First-principles data

v2-sregTM run on MgAg2TeSe4 (Imma), (110) surface plane, film thickness 13.9 Å finished: workfunction = 4.91 eV
r2SCAN meta-GGA run on Pd5S2 (C2/c), (001) surface plane, film thickness 13.4 Å finished: workfunction = 5.06 eV
optPBE-vdW run on La2Rh (R-3m), (11-20) surface plane, film thickness 4.2 Å finished: workfunction = 3.04 eV
DFT-LDA run on Ti2CuH2 (I4/mmm), (100) surface, 9.3 Å film finished: workfunction = 4.17 eV